Simulation summary

Compound  System  Method  Remark  Formation energy with E_F at the electrode Fermi level, relative to O2 molecules [eV]  E_scav(O), this site → interstitial in the electrode interior (negative = exothermic) [eV]  O scavenging energy, site to pre-existing electrode N vacancy (negative if favorable) [eV]  Relocation energy of oxygen from this site to the nearest interface (negative if favorable) [eV]
V_O in a TiN(001)/a-HfO2/TiN(001) stack  2.2 Å from the outermost electrode layer at interface 2, site with 3 Hf + 1 Ti nearest neighbours, areal density 8.6×10¹³ cm⁻²  DFT-r2SCAN  one site in one model; the defect moves or rebonds away from this site; not checked against measurements  5.50  7.09  0.87  0.72